- Li2MoO4 (Pmn21): r2SCAN+rVV10 density 3.18 g/cm^3, cohesive energy per atom 5.24 eV/atom; vs measured: Li2MoO4 (R-3): density = 3.03 g/cm³ (single crystal)
- ScNi2Si3 (I4/mmm): r2SCAN, for the best-conducting or the mean polarisation lowest plasmon energy for the most conductive or the average polarisation 18.60 eV
- RbInTe2 (I4/mcm): r2SCAN+rVV10 electron density-of-states effective mass 0.31 mₑ, lightest principal electron mass 0.28 mₑ, m*e along the heaviest axis 0.35 mₑ, interband spacing to the next-higher band at the electron band edge 2.13 eV, hole DOS mass 2.47 mₑ, minimum eigenvalue of the hole effective-mass tensor 0.75 mₑ
- Ca2NiIrN2 (I4/mmm): r2SCAN+rVV10, for the best-conducting or the mean polarisation lowest plasmon energy for the most conductive or the average polarisation 11.72 eV
- monoclinic zirconia (P21/c): r2SCAN+rVV10 lowest optical phonon frequency 118 cm^-1, highest zone-centre phonon wavenumber with the longitudinal-optical (LO) correction 815 cm^-1
- Zr2Pb2C (P-3m1): r2SCAN+rVV10 spectral width of the hyperbolic region 0.00 eV, CIELAB chroma 3, CIELAB lightness 79, a* (+ red, − green) -3, colour coordinate b* 1, minimum plasma frequency over polarization directions 2.15 eV
- BaAl2Te4 (P4/nbm): perturbation theory for the dielectric response (r2SCAN) high-frequency dielectric constant ε∞ used in the polaron model 6.17
- ThGeO4 (I41/amd): DFT (r2SCAN) CBM effective mass 0.55 mₑ
- Ta3W2Ir (P-3m1): DFT (r2SCAN) ΔHf -0.3 eV/atom
- Y3Ir3SiP2 (P-62m): DFT (PBEsol) minimum eigenvalue of the electron-phonon resistivity tensor ρe-ph at 300 K 13.84 uOhm cm, ratio of the resistivity along the least conductive direction to that along the most conductive 6.51, phonon contribution to the electrical resistivity at 77 K (Ziman formula) 5.15 uOhm cm, temperature coefficient of resistivity (TCR) due to electron-phonon scattering at 300 K 0.37 % per K, electron momentum relaxation time at 300 K (Drude model) 12.7 fs, plasma frequency (PBEsol) 3.48 eV
- PdSiS (Pca21): DFT (r2SCAN) high-frequency dielectric constant 17.41, lowest optical phonon frequency 131 cm^-1, highest zone-centre phonon wavenumber with the longitudinal-optical (LO) correction 476 cm^-1, refractive index for light polarised along the slowest principal axis 4.27, average Born effective charge of Pd -1.55 e
- LiCePd2P2 (P-3m1): PBEsol with the coupling to phonons electronic specific heat coefficient γ 19.46 mJ/(mol K²)